Calculated properties

Formula, Space group, Case, Theory, Remark, Result
amorphous Ga-Zn-O with Ga:Zn = 1:2, -, "Ga atom (bonded to 4 O; 2.63 Å from the defect) at interstitial H (charge -1; as H on metal; nearest metals Ga at 1.7 Å, Zn at 1.7 Å, Ga at 2.6 Å, Zn at 2.9 Å and Zn at 3.3 Å)", r2SCAN, such values missed their lab check; a learned potential made the glass; usually not the lowest form at this charge, quadrupole coupling C_Q of ⁷¹Ga 10.4 MHz; field-gradient asymmetry η 0.71
amorphous oxide with a metal composition of In:Ga:Zn = 2:1:2, -, "In atom (bonded to 5 O; 2.42 Å from the defect) at an O vacancy with one H 3.5 Å away (charge -1; as H on metal; the missing O was bonded to 1 In, 1 Ga and 1 Zn; the metals nearest to the vacant site are Zn at 1.7 Å, In at 1.9 Å, In at 2.4 Å, Zn at 3.3 Å and In at 3.4 Å)", r2SCAN, "not checked against measurements; a learned potential made the glass; it may ionize in a larger cell; metals trap two of the electrons, and in HSE06 such forms are almost never as stable as charge +1; without the cell's charged background, about 0.2 eV higher per unit of positive charge; with the core hole its sign may differ", initial-state In 1s binding-energy shift (relative to its element's mean in the defect-free film) -0.34 eV; initial-state In 1s binding-energy shift (relative to the same atom without the defect) -0.14 eV
reaction ScCp3* → ScCp2* + (Cp)* on Al/Sc-terminated Al3Sc(111) precovered with 15.3 Al per nm², -, slab area 2.03 × 10⁻¹⁴ cm² per cell, rev-vdW-DF2, "this method missed its lab check on clean surfaces' barriers; the surface itself rearranges; the layer rearranges into a higher form than its reference, and a lower one may exist; only an estimate, as no saddle converged", activation barrier from the adsorbed reactant 0.56 eV; energy of the transition state relative to the gas-phase reactant -0.55 eV
"substitutional nitrogen (N_O) near the interface in an amorphous Al2O3-on-InGaZn4O7 stack, both layers amorphous", -, "6.4 Å into the amorphous InGaZn4O7 from interface 1, at a site bonded to 1 Ga + 1 In + 2 Zn, Fermi level at the VBM of amorphous InGaZn4O7, against N2 molecules and O2 molecules", HSE06, one site in one model; not checked against measurements, formation energy (charge 0) 4.66 eV; formation energy (charge -1) 5.59 eV
the reaction CH3OH* → CH2OH* + H* on Ru(10-15) precovered with 0.6 cymene per nm², -, "1.69 nm² cell, cymene: p-cymene", harmonic transition-state theory on RPBE//rev-vdW-DF2, the search may have missed a lower arrangement of the layer, "log10 of the forward rate constant in s⁻¹ (200 °C) 6.4; log10 of the forward rate constant in s⁻¹ (300 °C) 7.3; log10 of the forward rate constant in s⁻¹ (400 °C) 8.0; log10 of the backward rate constant in s⁻¹ (300 °C, per site at unit coverages) 4.2"
wurtzite AlN, P63mc, "C_N–Ti_Al pair, charge -1, spin 1/2, about Cs symmetry, nucleus: Ti with 1 C at 1.93 Å and 3 N at 2.02 to 2.10 Å, part of the defect and with the most spin", DD-PBE0 on HSE06 geometries, -, net spin on the atom (in its Voronoi cell) 0.852 electrons
amorphous SiO2 surface with 4.1 OH groups per nm², -, "band of the symmetric C-H stretch of CH2 bonded to C and N (one mode per cell) at the reacting site after the step O-H* + (O)2Hf(NEtMe)2* → (O)3Hf(NEtMe)* + HNEtMe (earlier: Hf(NEtMe)4 binds at O-H and loses NEtMe as HNEtMe, then the grafted group loses NEtMe as HNEtMe to another O-H), computational cell 1.5 nm² in area", r2SCAN+rVV10, "one small patch, and a learned potential made the glass; the product may have lower forms", mean length of the stretching bonds 1.100 Å; Cartesian force constant between the bond's two atoms (along the bond) 27.8 eV/Å²
a shorted capacitor of polar (Pca21) Hf0.5Zr0.5O2 (001) between Ti-ended TiN(111) electrodes, -, "8 cation planes thick, ordered alloy, rock-salt TiN strained to fit the film, abrupt single-domain model, polarization counted from cubic fluorite, with 1/2 O removed and 1/2 N added for each outermost cation at its top interface, polarized away from the top interface, at the interface that the polarization points toward", r2SCAN+rVV10, not checked against measurements; the film became distorted at an interface; the film reconstructed here, areal density of contacts from the film's O to the electrode's Ti 22.7 per nm²; shortest length of contacts from the film's O to the electrode's Ti 2.09 Å; mean length of contacts from the film's O to the electrode's Ti 2.18 Å; areal density of contacts from the film's Hf to the electrode's Ti 12.6 per nm²; shortest length of contacts from the film's Hf to the electrode's Ti 2.86 Å; mean length of contacts from the film's Hf to the electrode's Ti 3.27 Å
monoclinic HfO2, P21/c, "interstitial Ta, in its lowest form at each charge", DD-r2SCAN, not checked against measurements, "lowest principal value of the elastic dipole (positive if it expands the crystal) (charge -1, Fermi level at the valence band top) 6.3 eV; middle principal value of the elastic dipole (positive if it expands the crystal) (charge -1, Fermi level at the valence band top) 17.2 eV; highest principal value of the elastic dipole (positive if it expands the crystal) (charge -1, Fermi level at the valence band top) 33.1 eV"
amorphous In-Zn-O with In:Zn = 5:1, -, "O atom (bonded to 4 In; 2.87 Å from the defect) at an O vacancy (charge 0; the missing O was bonded to 3 In; nearest metals In at 1.5 Å, In at 1.9 Å, In at 2.7 Å, In at 2.8 Å and Zn at 2.9 Å)", r2SCAN, not checked against measurements; a learned potential made the glass; with the core hole its sign may differ, initial-state O 1s binding-energy shift (relative to its element's mean in the defect-free film) 0.71 eV; initial-state O 1s binding-energy shift (relative to the same atom without the defect) 0.22 eV
cyclo[C(O)CHCHCHCHCH]* → cyclo[CCHCHCHCHCH]* + O* on Rh(100), -, -, harmonic transition-state theory on RPBE//rev-vdW-DF2, -, "log10 of the forward rate constant in s⁻¹ (200 °C) -3.3; log10 of the forward rate constant in s⁻¹ (300 °C) -0.5; log10 of the forward rate constant in s⁻¹ (400 °C) 1.5; log10 of the backward rate constant in s⁻¹ (300 °C, per site at unit coverages) 4.6"
amorphous gallium zinc oxide (1:1 Ga:Zn) with one O replaced by Cl, -, "on a host O site, original nearest neighbours Ga (1.86 Å), Ga (1.87 Å) and Zn (1.93 Å)", DD-PBE0, a learned potential made the glass; not checked against measurements; one site in one model, "Fermi level, counted upwards from the conduction band minimum, at which the ion takes two electrons and parts into a neutral O vacancy and a distant ion (charge +1) -0.96 eV"